Computed values

the Boltzmann equation for a metal (on r2SCAN's electron-phonon coupling, with PBEsol's spin-orbit correction) predicts that NTa3Zn3 (Fd-3m, cubic) has an electronic mean free path ℓ at T = 300 K from r²SCAN, with any spin–orbit coupling correction included of 1.2 nm, an electron-phonon resistivity ρ_e-ph at T = 300 K of 327.86 uOhm cm, a r2SCAN square-wire resistivity ρ (w = 8 nm, T = 300 K, any SOC correction included) of 362.7 uOhm cm, a τ_Drude (300 K, r2SCAN, SOC-corrected where applicable) of 4.8 fs, a r2SCAN electrical resistivity anisotropy ratio (max/min, including any SOC correction) of 1.00 and a lowest principal value of ρ_e-ph at 300 K from r2SCAN with any correction for spin-orbit interaction of 327.86 uOhm cm. DFT (r2SCAN) predicts that C3Hf2Ti2 (101) (C2/m, monoclinic) has an E_surf of 2.08 J/m2. hybrid DFT (HSE06) gives BaGa2Mg2N4 (Cm, monoclinic) a calculated band gap of 3.19 eV. r2SCAN+U, with independent particles predicts that Ag2CuFeO4 (P2/m, monoclinic) (gap: own, wavelength: 248, period: 100, width: 30, height: 150) has a n_film(248 nm) of 1.96 and a k_film(248 nm) of 2.01. Boltzmann transport at a constant relaxation time (r2SCAN's bands fitted to HSE06's, with spin-orbit coupling) gives CdCu2GeS3Te (Cm, monoclinic) (temperature: 600, bands: hse06, doping: 19) a thermoelectric power from the band structure alone for 10¹⁹ electrons/cm³ at 600 K of -183 uV/K, a conductivity mass of electrons (n = 10¹⁹ cm⁻³, T = 600 K) of 0.21 m₀, a N_v*K* (n-type, 10¹⁹ cm⁻³, 600 K) of 0.9, a maximum n-type power factor at 600 K (τ = 10 fs) of 6.8 μW/(cm K²), a best-axis power factor S²σ at optimal electron doping at 600 K for a relaxation time of 10 fs of 10.4 μW/(cm K²) and a thermoelectric power factor (PF) anisotropy ratio, best/worst axis, with electron doping optimized for the best axis (T = 600 K) of 1.9. r2SCAN+rVV10 predicts that Ca2LaZn (001) (Cmcm, orthorhombic) has a work function of 2.98 eV. MPB, on r2SCAN with the gap of HSE06 gives CsSnS3 (P-1) a min. pitch of two adjacent waveguides operating at 450 nm of 563 nm. DFT (r2SCAN) gives BN2Ti4 (001) (Cmcm, orthorhombic) an E_surf of 2.68 J/m2.